Computed values

Fe₃Cu₄LaO₁₂ in Im3̄, No. 204 / r2SCAN+U / largest atomic moment: 2.74 μB / magnetisation: 0.00 T / lead of parallel spins over the best other order: -33 meV per magnetic atom
Fe₂Sr₈Sb₂S₇ in C2/m, No. 12 / r2SCAN+rVV10 / largest atomic moment: 3.11 μB / magnetisation: 0.00 T / size of the spin polarisation at Fermi level: 0.0 % / lead of parallel spins over the best other order: -124.6 meV per magnetic atom
LaAcNi2O6 in R32 / DFT-r2SCAN / largest atomic moment: 1.00 μB / magnetisation: 0.20 T / size of the spin polarisation at Fermi level: 100 % / lead of parallel spins over the best other order: 38 meV per magnetic atom
MoNbLaNaO₆ in P2₁, No. 4 / DFT-r2SCAN / largest atomic moment: 1.43 μB / magnetisation: 0.00 T / lead of parallel spins over the best other order: -80 meV per magnetic atom
cobalt(II) chloride in P3̄m1, No. 164 / r2SCAN+rVV10 / largest atomic moment: 2.57 μB / magnetisation: 0.30 T / lead of parallel spins over the best other order: -34 meV per magnetic atom; vs observed: CoCl2 (rhombohedral, R-3m): ordered moment 3.1 μB (for Co, neutron diffraction)
tavorite-type basic iron sulfate in C2/c, No. 15 / DFT-r2SCAN / largest atomic moment: 3.92 μB / magnetisation: 0.00 T / lead of parallel spins over the best other order: -102 meV per magnetic atom; vs observed: Fe(SO4)(OH) (Pnma): ordered moment 4.55 μB (for Fe, 4.2 K, neutron powder diffraction)
HfAg₃Cs₂F₁₂ in R3̄m, No. 166 / DFT-r2SCAN / largest atomic moment: 0.53 μB / magnetisation: 0.03 T / lead of parallel spins over the best other order: -89 meV per magnetic atom
CuMnBaSb₂ in I4̄m2, No. 119 / DFT-PBE / largest atomic moment: 3.68 μB / magnetisation: 0.36 T / size of the spin polarisation at Fermi level: 78 % / lead of parallel spins over the best other order: 53 meV per magnetic atom
Mn5Fe2S8 in P-42m / DFT-r2SCAN / largest atomic moment: 4.16 μB / magnetisation: 0.55 T / lead of parallel spins over the best other order: -309.8 meV per magnetic atom
α-manganese(II) sulfide in Fm3̄m, No. 225 / DFT-PBE / largest atomic moment: 4.09 μB / magnetisation: 0.00 T / lead of parallel spins over the best other order: -135 meV per magnetic atom; vs observed: ordered moment 5 μB (α, for Mn, low temperature, neutron diffraction)
Fe₂MnNi₃O₈ in R3̄m, No. 166 / r2SCAN+U / largest atomic moment: 3.68 μB / magnetisation: 0.08 T / lead of parallel spins over the best other order: -142 meV per magnetic atom
TiCrF₆ in P1̄, No. 2 / r2SCAN+U / largest atomic moment: 2.43 μB / magnetisation: 0.00 T / lead of parallel spins over the best other order: -1.7 meV per magnetic atom